First-principles data

Cl$_{3}$GeH$_{4}$N (R3) / DFT-LDA (remark: doubtful: it includes the strain energy of another functional's geometry) / formation energy -0.88 eV atom⁻¹
RuInF6 (R-3m) / r²SCAN (remark: not the ground state) / volume per atom 15.2 Å³ per atom